Calculated properties

Si, (In_Si + In_Si) complex, charge -1, spin 1/2, about D3d symmetry, nucleus: Si with 4 Si at 2.33 to 2.36 Å, 3.92 Å from the atom with the most spin, mean of 12 alike by HSE06 (remark: the isotropic part lacks core polarization) -> principal ²⁹Si hyperfine value (smallest in size) 0.38 MHz, principal ²⁹Si hyperfine value (middle in size) 0.43 MHz, principal ²⁹Si hyperfine value (largest in size) 0.79 MHz
4H-SiC in P63mc, Cl on C's site next to interstitial O, 4H polytype, charge 0, spin 1/2, on the quasi-cubic site of C, about Cs symmetry, nucleus: Si with 4 C at 1.87 to 1.89 Å, 4.83 Å from the atom with the most spin, mean of 2 alike by HSE06 (remark: the isotropic part lacks core polarization) -> principal ²⁹Si hyperfine value (smallest in size) -25.9 MHz, principal ²⁹Si hyperfine value (middle in size) -26.1 MHz, principal ²⁹Si hyperfine value (largest in size) -30.4 MHz